With r2SCAN on r2SCAN+rVV10 geometries, we obtain for a surface O atom (bonded to H and 3 Hf; donating an H bond to S; 1.3 Å below the adsorbate-free surface's top heavy atom) beside reacted H2S (split into SH (on Hf) and H (on O)) on HfO2(-111) (monoclinic, hydroxylated, 2.3 terminal OH + 2.3 bridging OH + 2.3 H2O per nm²) (coverage 0.76 per nm²) (remark: other products may be lower) a ground-state Bader charge of O of -1.36 e and a final-state partial charge on O from Bader analysis, including the charge of the core hole of -0.90 e. With r2SCAN on r2SCAN+rVV10 geometries, we obtain for an O atom (bonded to C) of intact adsorbed CO on buckled-dimer Si0.5Ge0.5(100)p(2×2) surface without adsorbates (coverage 0.82 per nm²) (remark: one random arrangement of the alloy; less sure, as electrons probably drifted into a level that the hole pulls down) a final-state partial charge on O from Bader analysis, including the charge of the core hole of -0.68 e and a Bader electron gain ΔN of the adsorbate in response to core ionization (overestimates the transferred charge) of 0.91. With r2SCAN, we obtain for the Ga-Si pair (Ga_Ge–Si_Ge) in tetragonal GeO2 (charge -1, atom: O with 1 Si at 1.75 Å, 1 Ge at 1.87 Å and 1 Ga at 1.95 Å, 1.8 Å from the defect) a ground-state Bader charge of O of -1.43 e and a change in O Bader charge relative to the perfect crystal of -0.14 e. With r2SCAN on r2SCAN+rVV10 geometries, we obtain for a surface O atom (bonded to Ti; accepting an H bond from N, accepting 2 H bonds from O; 0.2 Å below the adsorbate-free surface's top heavy atom) beside reacted SiMe3(NEt2) (turned into C7H20NSi (with H from the slab, with no bond to the surface)) on hydroxylated anatase TiO2(001), with 4.7 terminal OH per nm² (coverage 0.78 per nm²) (remark: the real surface's full reconstruction is left out; other products may be lower) a ground-state Bader charge of O of -1.11 e and a final-state partial charge on O from Bader analysis, including the charge of the core hole of -0.70 e.